orthorhombic Mn2CrC (No. 63), neutral V_{C}, 24-atom simulation cell | DFT-r2SCAN | mean outward displacement of first-shell atoms from the defect site 0.010 Å | maximum host-atom displacement 0.056 Å